Calculated properties

[HISS] RuIr₃Co₃ (P6₃/m): density of states within about 0.4 eV of the Fermi level = 0.253 states/eV per atom, spin polarisation near the Fermi level = 39.90 %, largest spin moment on one atom = 2.324 μB
[HSE06] HfO2 (P42/nmc), (101) surface, 8.8 Å film: calculated smallest direct gap = 6.115 eV; vs expt.: bulk HfO2 (phase not stated): smallest direct gap 5.9 eV